Calculated properties

Task: estimate the DD-r2SCAN result for W<sub>i</sub> in α-aluminum oxide (net spin 0 μB at charge 0 and 1 μB at charge -1) (remark: a lower electronic state was found; one charge is never the lowest (negative U); such values missed their lab check).
Answer: vertical photoionization energy (electron release from charge -1) 4.90 eV and vertical emission energy if radiative (hole capture at charge -1) 5.25 eV

Task: estimate the r²SCAN result for a nearest-neighbor Ba<sub>Hf</sub>–F<sub>O</sub> pair in monoclinic hafnia (space group P2<sub>1</sub>/c, #14) (on the O site with 3 Hf neighbours at a mean 2.08 Å, net spin 1 μB at charge +2 and 0 μB at charge +1) (remark: one charge would lose its carrier to a band; the host also self-traps holes; such energies were too low in their lab check).
Answer: vertical photoionization energy (hole release from charge +2) 1.11 eV

Q: What does r²SCAN give for Se<sub>N</sub> in AlN (aluminum nitride) (net spin 0 μB at charge +1 and 1 μB at charge 0) (remark: such energies were too low in their lab check)?
A: The vertical photoionization energy (electron release from charge 0) is 1.70 eV and the vertical emission energy if radiative (hole capture at charge 0) is 3.21 eV.

Task: estimate the r²SCAN result for B on Si's site next to Ge on Si's site in α-quartz SiO2 (space group P3221) (net spin 1 μB at charge -2 and 0 μB at charge -3, in a metastable form at charge -3) (remark: one charge is never the lowest (negative U); the pair isn't bound at some charges; an unsure charge correction; such energies were too low in their lab check).
Answer: vertical photoionization energy (electron release from charge -3) 2.27 eV and vertical emission energy if radiative (hole capture at charge -3) 4.34 eV

Q: What does r²SCAN give for a nearest-neighbor P<sub>C</sub>–P<sub>Si</sub> pair in 4H-silicon carbide (space group P6<sub>3</sub>mc, #186) (on the hexagonal site of C and the quasi-cubic site of Si, net spin 1 μB at charge +1 and 0 μB at charge 0) (remark: one charge is never the lowest (negative U); such energies were too low in their lab check)?
A: The vertical photoionization energy (electron release from charge 0) is 1.29 eV, the vertical emission energy if radiative (hole capture at charge 0) is 1.32 eV and the vertical photoionization energy (hole release from charge +1) is 2.59 eV.